Calculated properties

1. isolated system of one neutral rhenium atom and one neutral iridium atom, lowest-energy electronic solution found, head-on encounter, energy as E$_{CM}$: scalar-relativistic ωB97M-V (remark: not checked against measurements) classical turning point at 300 eV 0.996 Å, classical turning point at 1000 eV 0.768 Å, classical turning point at 3000 eV 0.583 Å
2. an isolated pair of neutral V and Ru atoms, lowest electronic state found, head-on collision, by centre-of-mass energy: scalar-relativistic CCSD(T) (remark: not checked against measurements) classical turning point at 30 eV 1.200 Å, classical turning point at 100 eV 0.993 Å, classical turning point at 300 eV 0.796 Å, classical turning point at 1000 eV 0.592 Å, classical turning point at 3000 eV 0.4089 Å